Simulation summary

formula	symmetry	functional	result
C₇H₇Cl₅Ru	P1̄, No. 2	r2SCAN+rVV10	distance between the nearest carbon and hydrogen atoms 1.08 Å; distance between the nearest carbon and chlorine atoms 1.77 Å; distance between the nearest ruthenium and carbon atoms 2.14 Å; distance between the nearest ruthenium and chlorine atoms 2.39 Å
HfNiPtAl	F4̄3m, No. 216	r²SCAN	C_abs/V of a small sphere in water (400–700 nm) 16 μm²/μm³; C_abs/V of a small sphere in water (700–1350 nm) 9.8 μm²/μm³
SrPtBi₃	Pmn2₁, No. 31	r2SCAN+rVV10	average interband ε₂ between 800 and 2500 nm 32
M'-lutetium tantalate	P2/c, No. 13	r²SCAN	⟨q_Bader⟩(Lu) 2.28 e; ⟨q_Bader⟩(Ta) 2.99 e; ⟨q_Bader⟩(O) -1.32 e